Simulation summary

| formula | space group | method | result |
|---|---|---|---|
| cubic RaBa3O4 | I-43m | r2SCAN | volumetric mass density 6.67 g cm⁻³; decomposition energy ΔEd (compound minus competing phases) 3 meV per atom; E_coh 5.07 eV per atom |
| monoclinic ordered Cd0.2Zn0.8Cl2 | C2/m | r2SCAN+rVV10 | total magnetic moment per atom 0.00 μ_B/atom |